Simulation summary

Within r²SCAN+rVV10, ZnC$_{4}$H$_{2}$O$_{4}$·2H$_{2}$O (space group Cc, No. 9) is found to have a theoretical density of 2.36 g/cm3, an energy relative to competing phases of 137 meV per atom and a cohesive energy per atom of 4.65 eV per atom.

Within DFT (r2SCAN), Zr$_{6}$ON (space group R32, No. 155) is found to have a theoretical density of 6.61 g/cm3, an energy relative to competing phases of 6 meV per atom, a cohesive energy per atom of 6.50 eV per atom and a density of states at the Fermi energy of 0.72 per eV per atom.

Ca6MnN5 (space group P63/mcm) was studied in DFT (r2SCAN), where its theoretical density equals 2.98 g/cm3, its energy relative to competing phases equals -19 meV per atom and its cohesive energy per atom equals 4.33 eV per atom.

Zr$_{7}$Ta$_{8}$CuC$_{16}$ (space group P$\bar{1}$, No. 2) was studied in DFT (r2SCAN), where its theoretical density equals 10.21 g/cm3, its cohesive energy per atom equals 7.88 eV per atom and its density of states at the Fermi energy equals 0.238 per eV per atom.

Within DFT (r2SCAN), Hf$_{2}$PbC MAX phase is found to have a theoretical density of 13.34 g/cm3, an energy relative to competing phases of -41 meV per atom, a cohesive energy per atom of 6.56 eV per atom and a density of states at the Fermi energy of 0.36 per eV per atom.

η-Mo$_{3}$Co$_{3}$N was studied in r²SCAN+rVV10, where its theoretical density equals 9.61 g/cm3, its energy relative to competing phases equals 9 meV per atom, its cohesive energy per atom equals 5.56 eV per atom and its density of states at the Fermi energy equals 0.64 per eV per atom.

KZnSb (space group P4/nmm, No. 129) was studied in r²SCAN+rVV10, where its theoretical density equals 4.45 g/cm3, its energy relative to competing phases equals 40 meV per atom, its cohesive energy per atom equals 2.26 eV per atom and its density of states at the Fermi energy equals 0.15 per eV per atom.

Within r²SCAN+rVV10, Bi2O2(SO4) (space group C2/c) is found to have a theoretical density of 7.80 g/cm3, an energy relative to competing phases of -60 meV per atom and a cohesive energy per atom of 4.36 eV per atom.

Within r²SCAN+U, PbMg$_{7}$Ge$_{8}$O$_{24}$ (space group R3, No. 146) (no spin) is found to have a theoretical density of 5.49 g/cm3.

Within r²SCAN+rVV10, Zn5Se4S (space group R3m) is found to have a theoretical density of 5.13 g/cm3, an energy relative to competing phases of 8 meV per atom and a cohesive energy per atom of 3.07 eV per atom.

Within r²SCAN+rVV10, Ba$_{7}$Al$_{4}$Ge$_{9}$ (space group Fmm2, No. 42) is found to have a theoretical density of 4.99 g/cm3, an energy relative to competing phases of 9 meV per atom, a cohesive energy per atom of 3.99 eV per atom and a density of states at the Fermi energy of 0.36 per eV per atom.

Li3PS4 (space group Pmn21) was studied in r²SCAN+rVV10, where its theoretical density equals 1.93 g/cm3 and its cohesive energy per atom equals 3.67 eV per atom.